rhombohedral niobium disulphide (R-3m) by HSE06+D3(BJ) => DOS near E_F (about ±0.2 eV) 0.530 states/eV per atom, mean carrier speed at the Fermi energy 5.045 10⁵ m/s
Cu3Li (Pm-3m) by r²SCAN-L => DOS near E_F (about ±0.2 eV) 0.324 states/eV per atom